First-principles data

ε-Ti2N (space group P42/mnm), +3% uniaxial strain along [100] by LDA → near-Fermi-level density of states (DOS, window half-width ≈ 0.2 eV) 0.479 states/eV per atom, energy relative to the unstrained structure 6.724 meV/atom, σ_uniaxial (tensile > 0) 6.132 GPa
Ta4OsFe2Ir intermetallic (space group R-3m), -1.2% uniaxial deformation along [0001] by PW91 → magnetization M 0.4 μ_B/atom
LuYAl2O6 (space group P4/mmm), at 1.5 GPa by PBEsol → volume per atom 10 A^3/atom
Sc2O3 (scandium oxide) (space group R-3c) by GW (G0W0 from PBEsol) → calculated direct band gap 6.598 eV [measured: Sc2O3 (Ia-3): band gap = 6.0 eV (approximate)]